First-principles data

B2GP-PLYP-D3(BJ)//ωB97X-D3(BJ) gives the gas-phase dissociative electron attachment e⁻ + GaH2(OSiMe3) → GaH2 + OSiMe3⁻ (remark: not checked against measurements) a thermochemical threshold energy at 0 K of 1.94 eV.

PBE0-D3(BJ)//ωB97X-D3(BJ) gives the gas-phase EI fragmentation H2CS + e⁻ → [HCS]⁺ + H + 2e⁻ (remark: not checked against measurements) a thermochemical threshold energy at 0 K of 11.62 eV.

ωB97M-V//ωB97X-D3(BJ) predicts that the gas-phase ion-pair formation e⁻ + SiH2(NMe2)2 → SiH2(NMe2)⁺ + NMe2⁻ + e⁻ (remark: not checked against measurements) has a thermochemical threshold energy at 0 K of 9.72 eV.

PBE0-D3(BJ)//ωB97X-D3(BJ) predicts that the EI fragmentation Mo(CO)3(NH3) + e⁻ → [NH3]⁺ + Mo(CO)3 + 2e⁻ (gas phase) (remark: not checked against measurements) has a thermochemical threshold energy at 0 K of 11.31 eV.

PBE0-D3(BJ)//ωB97X-D3(BJ) predicts that the gas-phase electron-impact dissociative ionization e + B(SiCl3)Cl2 → BCl2⁺ + SiCl3 + 2e (remark: not checked against measurements) has a thermochemical threshold energy at 0 K of 11.04 eV.

CCSD(T)//ωB97X-D3(BJ) gives the EI fragmentation MoCl3(NH2) + e⁻ → [NH2]⁺ + MoCl3 + 2e⁻ (gas phase) (remark: not checked against measurements) a thermochemical threshold energy at 0 K of 14.20 eV.

CCSD(T)//ωB97X-D3(BJ) gives the EI fragmentation Al(SH)2 + e⁻ → [SH]⁺ + Al(SH) + 2e⁻ (gas phase) (remark: not checked against measurements) a thermochemical threshold energy at 0 K of 12.59 eV.

ωB97M-V//ωB97X-D3(BJ) predicts that the gas-phase dissociative ionization e⁻ + TiMe4 → TiMe3 + CH3⁺ + 2 e⁻ (remark: not checked against measurements) has a thermochemical threshold energy at 0 K of 12.34 eV.

ωB97M-V//ωB97X-D3(BJ) gives the gas-phase dissociative electron attachment e⁻ + HfMeCl3 → HfCl3 + CH3⁻ (remark: not checked against measurements) a thermochemical threshold energy at 0 K of 3.36 eV.

PBE0-D3(BJ)//ωB97X-D3(BJ) gives the electron-induced loss of a singly charged hydrogen cation from gas-phase RuH4 leaving neutral RuH3 and 2 free electrons (remark: not checked against measurements) a thermochemical threshold energy at 0 K of 16.42 eV.

PBE0-D3(BJ)//ωB97X-D3(BJ) gives the gas-phase DEA channel GeCl2(C2H4) + e⁻ → GeCl2⁻ + C2H4 (remark: not checked against measurements) a thermochemical threshold energy at 0 K of -1.16 eV.

B2GP-PLYP-D3(BJ)//ωB97X-D3(BJ) predicts that the Zr⁺ + SH⁻ ion-pair channel in electron collisions with gas-phase Zr(SH) (remark: not checked against measurements; a ground state's spin is unsure; an atom's spin-orbit lowering may be too small; the neutral has a lower form) has a thermochemical threshold energy at 0 K of 7.80 eV.

ωB97M-V//ωB97X-D3(BJ) gives dissociative electron capture by gaseous ZrH3 to give ZrH2⁻ and atomic hydrogen (remark: not checked against measurements) a thermochemical threshold energy at 0 K of 2.42 eV.

ωB97M-V//ωB97X-D3(BJ) gives formation of rearranged Co(SiCl3)(CO)⁺ from Co(SiCl3)(CO)2 by electron impact in the gas phase (other products: CO + 2e⁻) (remark: not checked against measurements; a ground state's spin is unsure) a thermochemical threshold energy at 0 K of 8.34 eV.

PBE0-D3(BJ)//ωB97X-D3(BJ) gives the gas-phase dissociative ionization e⁻ + Ru(acac)(cod) → Ru(acac)⁺ + cod + 2 e⁻ (acac: acetylacetonato, cod: 1,5-cyclooctadiene) (remark: not checked against measurements) a thermochemical threshold energy at 0 K of 10.35 eV.

r²SCAN-D4//ωB97X-D3(BJ) gives the gas-phase ion-pair formation e⁻ + Ni(EtCp)H → Ni(EtCp)⁺ + H⁻ + e⁻ (remark: not checked against measurements; a ground state's spin is unsure) a thermochemical threshold energy at 0 K of 8.86 eV.